Calculated properties

According to PET-OMat-S (machine-learned potential), NbNiCuAl [P63mc] has a softest optical mode frequency at q = 0 (negative if unstable) of 112.5 cm⁻¹.
At the GAM level, Ge8SSe3Te4 [R-3m] shows a V/N of 27.0 A^3/atom.